Calculated properties

Crystal  Case  Theory  Bond order (Wiberg) of the Mo–O linkage to the departing fragment  Partial charge on the central Mo from IAO population analysis [e]  IAO-derived partial atomic charge on the O being displaced [e]
the second transition state in the aqueous cleavage of the Mo-O bond of MoO2(OH)-OMoO2OH (a cluster model of MoO3) by H2SO4  3 further explicit waters, etchant at 1 mol/L, its parts already together, a path on which the metal first binds the new group; at this point: H transfer  ωB97M-V/SMD//B3LYP-D4  0.24  1.86  -0.80
second transition state (TS2) in the mechanism by which HF cleaves the Mo–O bond of MoO2(OH)-OMoO2OH (a cluster representing MoO3) in water  3 further explicit waters, etchant at 1 mol/L, a path on which the metal first binds the new group; at this point: Mo-O breaks and H transfer  ωB97M-V/SMD//B3LYP-D4  0.11  1.95  -0.63